methylated amorphous SiO₂ with 2.8 Si-CH₃/nm² and 1.4 OH/nm² (model of SiOCH), reaction O-H* + Hf(NMe2)4 → O-Hf(NMe2)3* + HNMe2 (Hf(NMe2)4 = tetrakis(dimethylamido)hafnium) at a full inhibitor layer of bis(dimethylamino)dimethylsilane (bound by SiMe2(NMe2)2 + H* → SiC4H12N* + C2H7N; 0.7 per nm²), 1.45 nm² cell by rev-vdW-DF2//r²SCAN+rVV10 (remark: not checked against measurements; one patch of a glass that a learned potential made; the slab may have a lower form; the top may be a constrained point on the way into the layer) => transition-state energy (relative to the separated reactants) -0.25 eV
gas-phase dissociative ionization e⁻ + Mo(NtBu)2F2 → Mo(NtBu)F2⁺ + NtBu + 2 e⁻ by B2GP-PLYP-D3(BJ)//ωB97X-D3(BJ) (remark: not checked against measurements; the double hybrid and the other functionals disagree; spin-contaminated) => thermochemical threshold energy at 0 K 12.95 eV
the reaction AlH(CH3)2* → Al(CH3)2* + H* on Al/Ni-terminated NiAl(110) precovered with 8.5 CO per nm², 0.94 nm² cell by harmonic transition-state theory on RPBE//rev-vdW-DF2 (remark: any barrier to entering the layer is left out) => log10 of the reaction probability per collision from the gas (300 °C, if the layer doesn't block it) -13.2
reaction Ni(dmap)2* → Ni(CH3N(CH3)CH2C(CH3)O)(dmap)* + H* on Ni-terminated δ-Ni2Si(100) (axes b < a < c), dmap: 1-dimethylamino-2-propoxide by r²SCAN+rVV10//rev-vdW-DF2 (remark: the same calculation in rev-vdW-DF2 missed its lab check; the barrier may be too low, as DFT didn't follow the whole path) => activation barrier from the adsorbed reactant 1.13 eV, energy of the transition state relative to the gas-phase reactant -1.91 eV
cation-deficient wurtzite GaN with 6.25% of cation sites vacant to compensate Ti on 18.8% of cation sites, stress-free, one quasi-random Ga36Ti9N48 cell by r²SCAN+rVV10 => mean Born effective charge of Ga (perpendicular to c) 2.74 e, mean Born effective charge of Ga (along c) 2.89 e, mean Born effective charge of Ti (perpendicular to c) 3.37 e, mean Born effective charge of Ti (along c) 3.75 e, mean Born effective charge of N (perpendicular to c) -2.69 e, mean Born effective charge of N (along c) -2.87 e
gaseous C3H8, name: propane by ωB97X-D3(BJ) => C-H bond length 1.094 Å, C-C bond length 1.527 Å
ZrSi₂ (Cmcm), Zr randomly substituted for Si, 2.9 per 100 lattice sites, or 4% of the Si sites by DFT-PBEsol (remark: many defects may have changed form on relaxing) => typical distance from Zr to the nearest Zr 3.45 Å, typical distance from Zr to the nearest Si 2.69 Å, typical distance from Si to the nearest Si 2.46 Å
gaseous nitrogen (N2), N atom (bonded to N; one of 2 alike), isolated molecule by PBEsol ΔSCF on r²SCAN+rVV10 geometries => core-level N 1s binding energy (from the vacuum level, calibrated to one measured line) 409.88 eV, core-level N 1s binding-energy shift (relative to N bonded to 3 H in gaseous NH3) 4.36 eV
amorphous Si₃N₄ film surface with NH₂ and NH site densities of 4.3 and 4.3 nm⁻², respectively, reaction N-H* + Ru(EtCp)(dmpd) → N-Ru(dmpd)* + EtCpH (Ru(EtCp)(dmpd) = (2,4-dimethylpentadienyl)(ethylcyclopentadienyl)ruthenium) at a full inhibitor layer of acetic acid (bound by AcOH + NH2* → C2H3O2* + NH3; 4.3 per nm²), 1.16 nm² cell by r²SCAN+rVV10 (remark: not checked against measurements; a spectator ligand has slipped on or left its metal; its edge-sharing tetrahedra may be unusually reactive; one patch of a glass that a learned potential made; the slab has a lower form) => transition-state energy (relative to the separated reactants) 2.49 eV, activation barrier (from the adsorbed state) 3.45 eV, shift of the transition-state energy by the inhibitor (inhibited less uninhibited surface, each at its best site) 1.40 eV, reaction energy (from the separated reactants to the adsorbed products) 2.45 eV
gas-phase dissociative electron attachment e⁻ + HfBr(NMe2)3 → Hf(NMe2)3 + Br⁻ by B2GP-PLYP-D3(BJ)//ωB97X-D3(BJ) (remark: not checked against measurements) => thermochemical threshold energy at 0 K 1.89 eV
Mo(CH3C(CH2)(CH3)N) adsorbed on Mo(111) by RPBE//rev-vdW-DF2 (remark: the same calculation in rev-vdW-DF2 missed its lab check) => formation energy (against Mo(s), CH4(g), NH3(g) and H2(g)) 3.67 eV
free pair of neutral chromium and gallium atoms, lowest electronic state found, head-on collision, by centre-of-mass energy by scalar-relativistic Hartree-Fock (remark: not checked against measurements) => distance of closest approach (at 1000 eV) 0.530 Å, distance of closest approach (at 3000 eV) 0.3744 Å